Computed values

Sn3Ag2La2 in Cmcm by r²SCAN => volume 26 Å³ per atom
Fe8MnHf3 in R3m by r²SCAN => resistivity times mean free path along worst axis 27.7 ×10⁻¹⁶ Ω m², spin polarisation of current 31 %